Computed values

Task: estimate the ωB97M-V//ωB97X-D3(BJ) result for the protonolysis reaction Pt(CH2CHCH2)2(g) + N2H4(g) → Pt(CH2CHCH2)(NH2NH)(g) + CH3CHCH2(g) (remark: this method missed its lab check on transition metals' reaction enthalpies).
Answer: reaction enthalpy at 298 K 37.6 kJ/mol, Gibbs energy of reaction at 100 °C and 1 bar 29.5 kJ/mol, Gibbs energy of reaction at 200 °C and 1 bar 27.3 kJ/mol, Gibbs energy of reaction at 300 °C and 1 bar 25.1 kJ/mol and Gibbs energy of reaction at 400 °C and 1 bar 22.9 kJ/mol

Task: estimate the r2SCAN+rVV10 result for the reaction Si-N + HF → Si-F + H-N of one molecule with one Si-N bond in amorphous SiOCN with 11 at.% H (Si40O40N18C10H14 model) (at one 1.72 Å bond picked as typical, with the attacked Si bonded to 2 O and 2 N, and the leaving N to 3 Si at angles of 118° and 118° to the bond, in the product) (remark: the glass is a bond-switching model; the attacked bond doesn't fully break).
Answer: distance from the attacked Si to the leaving N 1.90 Å, distance from the attacked Si to the molecule's F 1.67 Å, distance from the molecule's F to the transferred H 2.63 Å and distance from the leaving N to the transferred H 1.04 Å

Task: estimate the r2SCAN+rVV10//rev-vdW-DF2 result for the reaction COH* → OH* + C* on Al-terminated RuAl(100) (remark: not checked against measurements).
Answer: reaction energy (each species adsorbed separately) -1.43 eV

Task: estimate the rev-vdW-DF2 result for cleavage of hydrogen from surface-bound PH2, with PH and H both staying adsorbed, on Mo3Si(110) terminated by silicon (remark: not checked against measurements).
Answer: reaction energy (each species adsorbed separately) -0.36 eV